monoclinic Ag5Ga in C2/m | DFT-r2SCAN | shear modulus: 21.8 GPa | Young's modulus: 61.1 GPa | Poisson ratio: 0.40 | density: 9.89 g/cm³ | hydrostatic bulk modulus: 101 GPa | universal anisotropy index: 4.0
CrSO4·3H2O in Cc | r2SCAN+U | elastic constant (C11): 53.3 GPa | elastic constant (C12): 27.2 GPa | elastic constant (C13): 31.2 GPa | elastic constant (C22): 60.6 GPa | elastic constant (C23): 28.6 GPa | elastic constant (C33): 106 GPa